First-principles data

| crystal | system | functional | remark | result |
|---|---|---|---|---|
| reaction Ru(chd)* → Ru(cyclo[CH2CHCHCHCHCH])* + H* on Ru(10-15) precovered with 13.3 O per nm² | 1.35 nm² cell, chd: 1,3-cyclohexadiene | rev-vdW-DF2 | this method missed its lab check on clean surfaces' barriers; the layer rearranges into a higher form than its reference, and a lower one may exist; the barrier may be too high, as the path starts above the reactants' lowest state; the search may have missed a lower arrangement of the layer; the barrier may be too low, as DFT didn't follow the whole path | activation barrier from the adsorbed reactant 0.82 eV; reverse activation barrier from the separately adsorbed products 0.11 eV |
| elementary step CHCHCCHCHCHCCO* + * → CHCHCCHCHCHC* + CO* on Rh(100) | - | rev-vdW-DF2 | this method missed its lab check | activation barrier from the adsorbed reactant 0.65 eV |
| the reaction IrCl(CO)3* → IrCl(CO)2* + CO* on Ir(111) precovered with 21.3 B per nm² | 1.03 nm² cell | optB88-vdW//rev-vdW-DF2 | the same calculation in rev-vdW-DF2 missed its lab check on clean surfaces' barriers; the surface itself rearranges; an adsorbed state may be short-lived; the barrier may be too high, as the path starts above the reactants' lowest state; the search may have missed a lower arrangement of the layer | activation barrier from the adsorbed reactant 0.88 eV |
| reaction MoHCp(CO)3* → MoCp(CO)3* + H* on Mo(110) precovered with 11.4 O per nm² | slab cell with a surface area of 1.75 nm² | rev-vdW-DF2 | this method missed its lab check on clean surfaces' barriers; a bond is so stretched that an adsorbate may be little more than its pieces; it may split as it lands; the layer has a lower arrangement that the search missed | activation barrier from the adsorbed reactant 0.64 eV |
| the reaction Al(C2H5)3* → Al(C2H5)2* + C2H5* on Al/Ni-terminated NiAl(110) precovered with 2.4 acac per nm² | 1.64 nm² cell, acac: acetylacetonate | rev-vdW-DF2 | this method missed its lab check on clean surfaces' barriers | activation barrier from the adsorbed reactant 0.93 eV; energy of the transition state relative to the gas-phase reactant 0.23 eV |
| reaction Al(C2H5)(MeCp)* → Al(MeCp)* + C2H5* on Al-terminated D023-ZrAl3(110) | - | RPBE//rev-vdW-DF2 | - | activation barrier from the adsorbed reactant 0.18 eV |
| HfHF(ads) → HfF(ads) + H(ads) on HfN(100) with mixed Hf/N termination | - | rev-vdW-DF2 | this method missed its lab check | activation barrier from the adsorbed reactant 1.37 eV |
| H atom transfer from adsorbed Ni(CH2CHCH2) to the Al-terminated Ni2Al3(10-11) surface, leaving Ni(CH2CHCH)* | - | RPBE//rev-vdW-DF2 | - | activation barrier from the adsorbed reactant 1.17 eV |
| reaction Cu(Me-amd)* → Cu* + Me-amd* on Al-terminated θ-CuAl2(001) | Me-amd: N,N'-dimethylacetamidinate | RPBE//rev-vdW-DF2 | the saddle has no imaginary mode on a rigid slab | activation barrier from the adsorbed reactant 0.42 eV; energy of the transition state relative to the gas-phase reactant -2.99 eV |
| CH2CCHC(ads) → CHCCHC(ads) + H(ads) on RuAl(110) with mixed Al/Ru termination | - | rev-vdW-DF2 | this method missed its lab check | activation barrier from the adsorbed reactant 0.40 eV |